First-principles data

## gaseous AlMe2(AsH3)⁺, singlet, cation of: (arsine)dimethylaluminium
ωB97X-D3(BJ) results
q_Hirshfeld(Al): 0.67 e
Hirshfeld charge on each CH3 ligand: -0.07 e
Hirshfeld charge on the arsine ligand: 0.48 e

## gaseous AlMe(Me-amd)⁺, singlet, cation of: (N,N'-dimethylacetamidinato)(methyl)aluminium
ωB97X-D3(BJ) results
q_Hirshfeld(Al): 0.79 e
sum of Hirshfeld atomic charges over the CH3 ligand: -0.05 e
Hirshfeld charge on the N,N'-dimethylacetamidinato ligand: 0.26 e

## gaseous AlMe2(CH2SiMe3)⁻, doublet, anion of: dimethyl(trimethylsilylmethyl)aluminium
ωB97X-D3(BJ) results
remark: the ion is at best metastable
q_Hirshfeld(Al): 0.08 e
Hirshfeld charge on each CH3 ligand: -0.33 e
Hirshfeld charge on the trimethylsilylmethyl ligand: -0.41 e
Hirshfeld spin population ρ_spin(Al): 0.74
unpaired spin population on each methyl ligand from Hirshfeld analysis: 0.08
Hirshfeld spin population on the trimethylsilylmethyl ligand: 0.09

## gaseous AlMe(NMe2)2, name: bis(dimethylamido)(methyl)aluminium
ωB97X-D3(BJ) results
q_Hirshfeld(Al): 0.57 e
sum of Hirshfeld atomic charges over the CH3 ligand: -0.18 e
Hirshfeld partial charge on each N(CH3)2 ligand: -0.19 e

## gaseous AlMe(nPr)⁻, singlet, anion of: methyl(propyl)aluminium
ωB97X-D3(BJ) results
q_Hirshfeld(Al): -0.19 e
sum of Hirshfeld atomic charges over the CH3 ligand: -0.39 e
Hirshfeld charge on the propyl ligand: -0.43 e

## gaseous Al(O2CH), name: (formato)aluminium
ωB97X-D3(BJ) results
q_Hirshfeld(Al): 0.27 e
Hirshfeld charge on the formato ligand: -0.27 e

## gaseous AlMe2(PH3), name: dimethyl(phosphine)aluminium
ωB97X-D3(BJ) results
q_Hirshfeld(Al): 0.23 e
Hirshfeld charge on each CH3 ligand: -0.22 e
net charge on coordinated phosphine from Hirshfeld population analysis: 0.21 e
Hirshfeld spin population ρ_spin(Al): 0.67
unpaired spin population on each methyl ligand from Hirshfeld analysis: 0.07
integrated Hirshfeld spin density on the phosphine ligand: 0.19

## gaseous Al(CF3)Cl, name: chloro(trifluoromethyl)aluminium
ωB97X-D3(BJ) results
q_Hirshfeld(Al): 0.44 e
net Hirshfeld charge on the CF3 ligand: -0.24 e
q_Hirshfeld(Cl): -0.20 e
Hirshfeld spin population ρ_spin(Al): 0.77
Hirshfeld spin density on the CF3 group: 0.15
Hirshfeld spin population ρ_spin(Cl): 0.08

## gaseous AlMe(dmae)⁺, singlet, cation of: (2-dimethylaminoethoxo)(methyl)aluminium
ωB97X-D3(BJ) results
q_Hirshfeld(Al): 0.73 e
sum of Hirshfeld atomic charges over the CH3 ligand: -0.05 e
Hirshfeld charge on the 2-dimethylaminoethoxo ligand: 0.32 e

## gaseous AlMeI⁺, singlet, cation of: iodo(methyl)aluminium
ωB97X-D3(BJ) results
q_Hirshfeld(Al): 0.81 e
sum of Hirshfeld atomic charges over the CH3 ligand: 0.05 e
q_Hirshfeld(I): 0.14 e

## gaseous Al(iPr)3⁺, doublet, cation of: triisopropylaluminium
ωB97X-D3(BJ) results
q_Hirshfeld(Al): 0.62 e
least positive Hirshfeld charge on one isopropyl ligand: -0.01 e
most positive Hirshfeld charge on one isopropyl ligand: 0.40 e
Hirshfeld spin population ρ_spin(Al): 0.12
lowest Hirshfeld spin population on one isopropyl ligand: 0.07
highest Hirshfeld spin population on one isopropyl ligand: 0.76

## gaseous Al(tBu)2⁻, singlet, anion of: bis(tert-butyl)aluminium
ωB97X-D3(BJ) results
q_Hirshfeld(Al): -0.09 e
Hirshfeld charge on each tert-butyl ligand: -0.45 e

## gaseous AlH2Br⁻, doublet, anion of: bromodihydridoaluminium
ωB97X-D3(BJ) results
q_Hirshfeld(Al): -0.11 e
partial charge per H atom (Hirshfeld): -0.23 e
q_Hirshfeld(Br): -0.42 e
Hirshfeld spin population ρ_spin(Al): 0.82
Hirshfeld Nα − Nβ for each H atom: 0.06
Hirshfeld spin population ρ_spin(Br): 0.07

## gaseous AlMe2(acac)⁻, doublet, anion of: (acetylacetonato)dimethylaluminium
ωB97X-D3(BJ) results
q_Hirshfeld(Al): 0.52 e
Hirshfeld charge on each CH3 ligand: -0.32 e
Hirshfeld charge on the 2,4-pentanedionato ligand: -0.88 e
Hirshfeld spin population ρ_spin(Al): 0.02
unpaired spin population on each methyl ligand from Hirshfeld analysis: 0
Hirshfeld spin population on the acetylacetonato ligand: 0.97

## gaseous Al(SiH3)Cl⁺, singlet, cation of: chloro(silyl)aluminium
ωB97X-D3(BJ) results
q_Hirshfeld(Al): 0.76 e
Hirshfeld group charge q(silyl): 0.28 e
q_Hirshfeld(Cl): -0.05 e

## gaseous AlMe2(OPh), name: dimethyl(phenoxo)aluminium
ωB97X-D3(BJ) results
q_Hirshfeld(Al): 0.63 e
Hirshfeld charge on each CH3 ligand: -0.18 e
Hirshfeld charge on the phenoxo ligand: -0.29 e